Simulation summary

Q: What does HSE06 hybrid DFT give for an O atom (bonded to 3 Al at 1.76 to 1.81 Å; 3.2 Å from the defect's centre; 0.3 Å into the amorphous Al2O3 from the interface) at interstitial H (charge +1; 1.5 Å into the amorphous SiO2 from the interface) in a stack of amorphous Al2O3 on amorphous SiO2 (remark: one small model of the interface; includes a wider rearrangement of the stack)?
A: The intrinsic-atomic-orbital (IAO) charge of O (ground state) is -0.91 e.

Task: estimate the HSE06 hybrid DFT result for a Si atom (bonded to 1 O at 1.64 Å and 3 Si at 2.34 to 2.38 Å; 3.2 Å from the defect's centre; 1.0 Å into the Si from the interface) at interstitial H (charge +1; 1.7 Å into the Si from the interface) in a stack of SiO₂-covered Si(110) (remark: one small model of the interface).
Answer: intrinsic-atomic-orbital (IAO) charge of Si (ground state) 0.51 e

Task: estimate the LAK on r²SCAN geometries result for an O atom (bonded to 4 Zn; 3.02 Å from the defect) at an O vacancy with one H 4.1 Å away (charge -1; as H on metal; the missing O was bonded to 1 In and 3 Zn; the metals nearest to the vacant site are In at 1.4 Å, Zn at 1.8 Å, Zn at 2.1 Å, Zn at 2.7 Å and Zn at 3.3 Å) in amorphous In-Zn-O with In:Zn = 1:3 (remark: such values missed their lab check; a learned potential made the glass; it may ionize in a larger cell; metals trap two of the electrons, and in HSE06 such forms are almost never as stable as charge +1).
Answer: quadrupole coupling C_Q of ¹⁷O -2.28 MHz

Q: What does DFT (PBEsol) give for randomly distributed substitutional Ga on W sites in cubic wolfram (space group Im3̄m, #229) (12.0 per 100 lattice sites)?
A: The density is 18.3 g/cm³ and the volume change from the perfect crystal with as many sites (uncertain by 0.5 points or more) is -0.7 %.

Q: What does RPBE on rescaled r²SCAN geometries give for a free-standing [110] nanowire (d = 0.48 nm) of tetragonal Al₃Hf (space group I4/mmm, #139) (D022 structure, 6 atoms per repeat, as Al4Hf2, 300 K, current along the wire) (remark: not checked against measurements; partly reconstructed from the ideal cut)?
A: The ballistic conductance (Fermi level shifted by -0.2 eV) is 2.36 G₀, the ballistic conductance (Fermi level shifted by -0.1 eV) is 1.65 G₀, the ballistic conductance (Fermi level shifted by +0.1 eV) is 1.66 G₀ and the ballistic conductance (Fermi level shifted by +0.2 eV) is 1.54 G₀.

Task: estimate the r2SCAN meta-GGA result for substitutional Cu on the Zn site at a perfect screw dislocation in cubic zinc monosulfide (space group F4̄3m, #216) (Burgers vector 1/2⟨110⟩, line along ⟨110⟩, core structure: shuffle set, in the middle of a six-membered ring, one defect per 15.2 Å of line) (remark: this method missed its lab check in Si).
Answer: binding energy to the dislocation (positive if they attract, Fermi level 0.12 eV above the valence band) 0.47 eV and binding energy to the dislocation (positive if they attract, Fermi level 2.52 eV above the valence band) 0.27 eV

Task: estimate the PBEsol ΔSCF on r²SCAN+rVV10 geometries result for a surface Hf atom (bonded to 5 O, and to 2 O of the adsorbate; 1.3 Å below the adsorbate-free surface's top heavy atom) beside reacted CO2 (turned into CH2NO2 (with NH2 from the slab, on Hf)) on aminated m-HfO₂(001) surface with bridging NH₂ and bridging OH coverages of 3.8 and 3.8 nm⁻², respectively (coverage 0.95 per nm²) (remark: its lab check passed, but had no case like this; the surface is metastable, as it has a lower form; its calibration, in a metal, may not carry over; other products may be lower; less sure for a transition metal in a compound).
Answer: core-level Hf 4f7/2 binding energy (from the vacuum level of the adsorbate-free surface, calibrated to one measured line) 20.41 eV

Q: What does r2SCAN meta-GGA give for an O atom (neighbours Ga at 1.85 Å (which has 4 O), Zn at 1.86 Å (4 O), In at 2.06 Å (5 O); 2.32 Å from the defect) at an O vacancy (charge +2; the missing O was bonded to 1 In, 2 Ga and 1 Zn; nearest metals In at 2.3 Å, Zn at 2.4 Å, Ga at 2.6 Å, Ga at 2.7 Å and Ga at 3.1 Å) in amorphous indium gallium zinc oxide with an atomic ratio of In:Ga:Zn = 3:2:1 (remark: such values missed their lab check; a learned potential made the glass)?
A: The quadrupole coupling C_Q of ¹⁷O is 4.96 MHz and the field-gradient asymmetry η is 0.34.

Task: estimate the r2SCAN meta-GGA result for Li_Ga–Mg_Ga in hexagonal gallium mononitride (in its lowest form at each charge) (remark: not checked against measurements).
Answer: relaxation volume (charge -1, Fermi level at the valence band top) 4.8 Å³, relaxation volume (charge -1, Fermi level at the conduction band bottom) -0.9 Å³, slope of the formation energy with tensile biaxial strain in the (001) plane (charge -1, Fermi level at the valence band top) -102 meV/%, slope of the formation energy with tensile strain under uniaxial stress along [100] (charge -1, Fermi level at the valence band top, minimum over orientations) -62 meV/% and slope of the formation energy with tensile strain under uniaxial stress along [100] (charge -1, Fermi level at the valence band top, maximum over orientations) -21 meV/%

Q: What does LAK on r²SCAN geometries give for the 84 O atoms in amorphous In-Zn oxide (In:Zn = 1:2) (defect-free, quenched sample 6) (remark: such values missed their lab check; a learned potential made the glass)?
A: The mean size of the quadrupole coupling C_Q of ¹⁷O (over all) is 2.50 MHz, the mean size of the quadrupole coupling C_Q of ¹⁷O (over the 10 bonded to 3 metals) is 3.85 MHz and the mean size of the quadrupole coupling C_Q of ¹⁷O (over the 73 bonded to 4 metals) is 2.32 MHz.

Q: What does PBE0-D3(BJ) on r²SCAN+rVV10 geometries give for the reaction Si-Si + HCl → Si-Cl + H-Si of one molecule with one Si-Si bond in amorphous SiOₓ with x = 1.75 (modelled as Si40O70) (at one 2.34 Å bond picked as typical, with the attacked Si bonded to 3 O and 1 Si, and the leaving Si to 3 O and 1 Si at angles of 102°, 115° and 120° to the bond) (remark: not checked against measurements; the glass is a bond-switching model)?
A: The energy of the molecule beside the bond before it reacts (relative to the free gas and the empty glass) is -0.21 eV.

Q: What does PBEsol + Landauer transport give for the Cu-decorated Σ9 (221)[11̄0] symmetric tilt grain boundary in fcc Ir (substituting for Ir, 2.25 solute atoms per nm²) (remark: the same calculation in r2SCAN missed its lab check on pure metals' clean boundaries; may not be converged)?
A: The specific resistance added to the clean boundary's is 0.038 fΩ m², the specific resistance is 0.648 fΩ m², the mean electron reflection probability is 56.2 % and the Landauer conductance per area is 0.8665 ×10¹⁵ S/m².

Task: estimate the HSE06 on r²SCAN geometries result for a Ga atom (bonded to 5 O; 3.73 Å from the defect) at interstitial H (charge -1; as a hydroxyl; nearest metals Ga at 2.4 Å, In at 2.6 Å, Ga at 2.7 Å, Ga at 2.8 Å and Ga at 3.1 Å) in amorphous In-Ga-O with In:Ga = 1:2 (remark: such values missed their lab check; a learned potential made the glass; metals trap two of the electrons, and in HSE06 such forms are almost never as stable as charge +1; includes a lasting rearrangement of the glass).
Answer: quadrupole coupling C_Q of ⁷¹Ga -7.9 MHz

Q: What does r²SCAN on HSE06 geometries give for Hf on Ge's site next to a vacancy of Ge in alpha-quartz GeO2 (space group P3121) (charge -1, spin 1/2, about C1 symmetry, nucleus: Hf with 6 O at 1.97 to 2.57 Å, part of the defect, 2.57 Å from the atom with the most spin)?
A: The net spin on the atom (in its Voronoi cell) is -0.004 electrons.

Task: estimate the r2SCAN meta-GGA result for an O atom (bonded to 3 In and 1 Zn; 2.66 Å from the defect) at interstitial H (charge +1; as a hydroxyl; nearest metals Zn at 2.4 Å, In at 2.6 Å, In at 2.7 Å, Zn at 2.9 Å and Zn at 3.0 Å) in amorphous indium gallium zinc oxide with an atomic ratio of In:Ga:Zn = 1:1:2 (remark: not checked against measurements; a learned potential made the glass; without the cell's charged background, about 0.2 eV higher per unit of positive charge; with the core hole its sign may differ).
Answer: initial-state O 1s binding-energy shift (relative to its element's mean in the defect-free film) -0.09 eV and initial-state O 1s binding-energy shift (relative to the same atom without the defect) 0.18 eV

Q: What does ωB97M-V/SMD//B3LYP-D4 give for the fourth transition state in the aqueous cleavage of the Si-Ge bond of SiH2(GeH3)-GeH3 (a cluster model of SiGe) by F⁻ with NH4⁺ (3 further explicit waters, etchant at 1 mol/L, its parts already together, associative path; at this point: H transfer)?
A: The intrinsic atomic orbital charge on the central Si is 0.90 e and the intrinsic atomic orbital charge on the leaving Ge is -0.16 e.

Q: What does r²SCAN on r²SCAN+rVV10 geometries give for one N2 molecule in amorphous Y2O3 (remark: not checked against measurements; a learned potential made the glass; in some cells the gas is partly an ion, which semilocal DFT favours, or a lower path may be missing, or one of the path's saddles is unconfirmed, so the barrier may be too low)?
A: The barrier to permeation (highest point of the easiest path through the glass, relative to the free gas, median over 5 cells) is 3.63 eV.

Q: What does r²SCAN+rVV10 give for the reaction Si-O + H2O → Si-OH + H-O of one molecule with one Si-O bond in amorphous-phase TiSi₂O₆ (at one 1.61 Å bond picked for a low transition state, with the attacked Si bonded to 4 O, and the leaving O to 1 Si and 2 Ti at angles of 111° and 138° to the bond) (remark: this method missed its lab check on reaction energies; a learned potential made the glass; other bonds change too; the search is unsure in glasses with a metal; the attacked bond doesn't fully break; counted from a lower form of the glass)?
A: The reaction energy (from the free gas and the empty glass, negative if favourable) is -0.49 eV.

Q: What does RPBE//rev-vdW-DF2 give for SiH₃CH₃(ad) → SiH₂CH₃(ad) + H(ad) on Co/Si-terminated CoSi(100) precovered with CO at 3.4 × 10¹⁴ cm⁻² (1.17 nm² cell) (remark: not checked against measurements)?
A: The reaction energy (each species adsorbed separately) is -0.10 eV.

Task: estimate the r2SCAN meta-GGA result for the gallium vacancy in the core of the 30° Ga-core Shockley partial in cubic gallium monophosphide (space group F4̄3m, #216) (Burgers vector 1/6⟨112⟩, line along ⟨110⟩, glide plane (111), core structure: glide set, with its core atoms paired along the line, one defect per 15.4 Å of line) (remark: not checked against measurements).
Answer: transition level above the bulk valence band (+3/+1, in the bulk) 0.11 eV, transition level above the bulk valence band (+1/-2, in the bulk) 0.65 eV and transition level above the bulk valence band (-2/-3, in the bulk) 0.90 eV

Task: estimate the r2SCAN meta-GGA result for interstitial Ga near the interface of amorphous SiO2 on amorphous InGaZnO4 (model 2) (2.3 Å into the amorphous SiO2 from interface 2, bonded to 5 O at charge +3, bonded to 1 O at charge +1) (remark: one site in one model; shallow levels aren't counted; its depth differs with its charge).
Answer: stable charge across the gap of amorphous InGaZnO4 3 e

Task: estimate the HSE06 on r²SCAN geometries result for an O atom (bonded to 2 Ga and 1 Zn; 2.79 Å from the defect) at interstitial H (charge +1; as a hydroxyl; nearest metals Ga at 2.3 Å, Zn at 2.4 Å, Ga at 2.5 Å, Ga at 2.5 Å and Zn at 2.6 Å) in amorphous Ga-Zn-O with Ga:Zn = 2:1 (remark: such values missed their lab check; a learned potential made the glass).
Answer: quadrupole coupling C_Q of ¹⁷O 5.22 MHz

Q: What does r2SCAN meta-GGA give for an O atom (neighbours Ga at 1.95 Å (which has 5 O), In at 2.10 Å (5 O), Zn at 2.13 Å (4 O), Zn at 2.13 Å (4 O); 3.1 Å from the defect) at an O vacancy holding one H (charge +1; as H on metal; the missing O was bonded to 3 In and 1 Zn; nearest metals In at 2.2 Å, In at 2.5 Å, Zn at 2.5 Å, In at 2.5 Å and In at 3.0 Å) in amorphous indium gallium zinc oxide with an atomic ratio of In:Ga:Zn = 1:3:6 (remark: such values missed their lab check; a learned potential made the glass)?
A: The quadrupole coupling C_Q of ¹⁷O is -2.15 MHz and the field-gradient asymmetry η is 0.23.

Task: estimate the r²SCAN+rVV10 result for one Se atom on free-standing h-BN monolayer with a four-atom pore (one N plus its three neighbours removed) lined by 6 substitutional O (at the transition state for passing through).
Answer: harmonic wavenumber of the guest with the sheet held still (highest mode) 163 cm-1 and harmonic wavenumber of the guest with the sheet held still (2nd highest mode) 158 cm-1

Task: estimate the r2SCAN meta-GGA result for interstitial oxygen in amorphous gallium zinc oxide (Ga:Zn = 1:1) (charge 0, as a peroxide ion, with O bonded to Ga at 1.92 Å, Ga at 1.93 Å, and O bonded to Zn at 2.04 Å, Zn at 2.13 Å) (remark: a learned potential made the glass).
Answer: O-O bond length 1.499 Å, highest harmonic wavenumber of the defect's atoms, with the host held 877 cm-1 and mean Bader charge of that O -0.72 e

Q: What does harmonic transition-state theory on optB88-vdW//rev-vdW-DF2 give for the reaction AlH3(N(CH3)3)* → AlH3* + N(CH3)3* on Al-terminated RuAl(100) precovered with 2.5 Me-amd per nm² (1.61 nm² cell, Me-amd: N,N'-dimethylacetamidinate) (remark: the same calculation in rev-vdW-DF2 missed its lab check on clean surfaces' barriers; any barrier to entering the layer is left out; only an estimate, as no saddle converged; may be too fast, as any rise to the separated fragments isn't counted)?
A: The log10 of the reaction probability per collision from the gas (300 °C, if the layer doesn't block it) is 0.0.

Task: estimate the TASK result for interstitial O near the interface of orthorhombic Hf0.5Zr0.5O2(100) on amorphous Al2O3 (0.6 Å into the orthorhombic Hf0.5Zr0.5O2 from interface 1, bonded to 1 Al + 1 Hf + 1 O + 1 Zr at charge +2, bonded to 1 Al + 1 Hf + 1 Zr at charge -2) (remark: one site in one model; a metastable level in HSE06; the same calculation in HSE06 missed its lab check).
Answer: transition level above valence band of orthorhombic Hf0.5Zr0.5O2 (+1/0) 0.70 eV

Q: What does LAK on r²SCAN geometries give for an O atom (bonded to 2 In and 2 Ga at 1.89 to 2.49 Å) in amorphous In-Ga oxide (In:Ga = 2:1) (defect-free, quenched sample 6) (remark: such values missed their lab check; a learned potential made the glass)?
A: The quadrupole coupling C_Q of ¹⁷O is 3.23 MHz.

Task: estimate the HSE06 on r²SCAN+rVV10 geometries result for Pca2₁ HfO₂ with 6.25% Mg on cation sites, compensated by vacancies on 3.12% of O sites ((111) film at -2% biaxial strain, one quasi-random Hf30Mg2O62 cell, uniform polarization reversal through the tetragonal structure) (remark: the tetragonal structure is distorted).
Answer: theoretical band gap (at the transition state) 5.70 eV

Task: estimate the transition-state theory on ωB97M-V//r²SCAN+rVV10 with a CCSD(T) cluster correction result for the ligand transfer F* + SiCl2(CH3)2 → Cl* + SiFCl(CH3)2, which hands Cl to a top Si atom (originally bonded to 3 N and 1 F) on (0001)-oriented β-Si₃N₄ with a mixed surface termination of F (6.0 per nm²) and NH (6.0 per nm²) (1.50 nm² cell) (remark: r2SCAN+rVV10 missed its lab check on barriers).
Answer: log10 of the rate of crossing the barrier in s⁻¹ (from the gas at 1 Torr, per free site, 150 °C) -23.4, log10 of the rate of crossing the barrier in s⁻¹ (from the gas at 1 Torr, per free site, 250 °C) -18.9, log10 of the rate of crossing the barrier in s⁻¹ (from the gas at 1 Torr, per free site, 350 °C) -15.8, log10 of the rate constant of crossing the barrier in s⁻¹ (from the adsorbed state, 150 °C) -16.3, log10 of the rate constant of crossing the barrier in s⁻¹ (from the adsorbed state, 250 °C) -11.0 and log10 of the rate constant of crossing the barrier in s⁻¹ (from the adsorbed state, 350 °C) -7.4

Q: What does HSE06 ΔSCF on r²SCAN+rVV10 geometries give for a C atom (in C16H41HfN4; bonded to 3 H and C; one of 8 alike) of reacted Hf(NEt2)4 (turned into C16H41HfN4 (with H from the slab, on O)) on hydroxylated (1̄11) face of monoclinic-phase ZrO₂ bearing 4.5 bridging OH groups per square nanometer (coverage 0.56 per nm²) (remark: its lab check passed, but had no case like this; other products may be lower)?
A: The core-level C 1s binding energy (from the vacuum level of the adsorbate-free surface, calibrated to one measured line) is 289.68 eV.

Task: estimate the r²SCAN+rVV10 + harmonic transition-state theory on rescaled rev-vdW-DF2 geometries and vibrations result for outward diffusion of N at the Ru(10-11) surface (the most weakly bound atom of an adsorbed layer of 4.5 N atoms/nm² (3 per cell), with the others left on the surface, from its most stable site up to 2.15 Å deep to that on the surface) (remark: not checked against measurements; almost no barrier, so only a formal rate).
Answer: log10 of the rate constant in s⁻¹ (200 °C) 12.9, log10 of the rate constant in s⁻¹ (300 °C) 12.9 and log10 of the rate constant in s⁻¹ (400 °C) 12.9